Computed values

With DFT-HSE06, we obtain for a Si vacancy decorated with 4 H atoms near the interface of Si$_{3}$N$_{4}$ on Si(001) (3.8 Å into the Si from interface 1) (remark: one site in one model; the defect moves or rebonds away from this site; includes a wider rearrangement of the stack; not checked against measurements) a binding energy (positive if bound) relative to 4 separate atoms of interstitial H 8.5 Å into the Si (Fermi level at the CBM of Si) of 7.58 eV.